Relaxed structures from a DFT study of the gas-phase oxidative addition RhCl(CO) + HBr → RhHBrCl(CO)

They can include metastable forms and fragments. Learned potentials proposed many of the starting structures.

A free molecule (1 Br, 1 C, 1 Cl, 1 H, 1 O and 1 Rh atoms, singlet), relaxed in ωB97X-D3(BJ):
6
pbc="F F F"
Rh 0.571 0.501 -0.05
Br -0.873 2.206 -0.879
C -0.772 -0.511 0.582
O -1.618 -1.162 0.961
Cl 2.307 -0.735 0.68
H 0.384 -0.299 -1.294

The reactants' complex (1 Br, 1 C, 1 Cl, 1 H, 1 O and 1 Rh atoms, triplet), relaxed in ωB97X-D3(BJ):
6
pbc="F F F"
Rh 0.31 -0.43 0.503
C -1.462 -0.948 1.045
O -2.514 -1.245 1.355
Cl 2.544 0.059 0.005
Br -0.158 1.347 -1.547
H 1.281 1.217 -1.361
